Calculations on Zn2SnO4 (P4122) doped with 3.1×10^21 cm^-3 Mo on Sn sites (25% substitution) (regularly spaced neutral dopants, constrained to the pristine r2SCAN cell, no SO coupling) with LAK on r2SCAN geometries (remark: not checked against measurements) yield a centroid of the minority-spin Mo d resonance in the conduction band, measured from the valence band maximum of 4.21 eV, an E_min − E_VBM of the minority-spin Mo d level in the conduction band of 3.57 eV, an upper band edge of the Mo d level (minority spin) in the CB above the VB edge of 4.92 eV, an electron occupancy of the spin-down (minority) Mo d level in the conduction band of 0.0 % and a localisation on Mo of the minority-spin Mo d level resonant in the conduction band of 75 %.